Computed values

Formula; Symmetry; Case; Method; Remark; Principal ²⁹Si hyperfine value (smallest in size) [MHz]; Principal ²⁹Si hyperfine value (middle in size) [MHz]; Principal ²⁹Si hyperfine value (largest in size) [MHz]
elemental silicon-I; -; Ti_i center, charge +1, spin 3/2, about Td symmetry, nucleus: Si with 4 Si at 2.35 to 2.42 Å and 1 Ti at 2.77 Å, 2.77 Å from the atom with the most spin, mean of 6 alike; HSE06; the isotropic part lacks core polarization; 3.97; 4.02; -6.12
4H-carborundum; P6_3mc; B_i center, 4H polytype, charge +2, spin 1/2, about C3v symmetry, nucleus: Si with 4 C at 1.87 to 2.02 Å, 3.67 Å from the atom with the most spin, mean of 3 alike; HSE06; the isotropic part lacks core polarization; -19.3; -19.9; -27.0